First-principles data

r²SCAN+rVV10 gives H/Ir(100) with 10.2 H atoms nm⁻² adsorbed on the originally clean surface (simulation cell with a 1.18 nm² cross-section parallel to the surface) (remark: from a provisional projection) an average H–Ir ICOHP of added H bonded to 2 Ir of -2.23 eV and a ⟨ICOBI⟩(H–Ir), added H, CN_Ir = 2 of 0.32.
DFT-PBEsol gives a suspended (110)-oriented film, 1.2 nm in thickness, of cubic CoAl (cobalt aluminide) (Pm-3m) (slab of 6 atomic layers, ordered Cl adlayer (8.9 atoms/nm²) on the top surface, 300 K, transport along [001]) (remark: not checked against measurements; the adsorbed atoms are so close that they probably repel and overlap) a ballistic Landauer conductance per width of 8.87 G₀/nm, a ballistic conductance per unit area of 0.574 ×10¹⁵ S/m², a Sharvin conductance per unit area relative to the bulk value of 1.18, a fraction of bulk conductivity at the same constant scattering time of 0.849 and a ballistic conductance relative to the clean film along the same crystal direction of 0.856.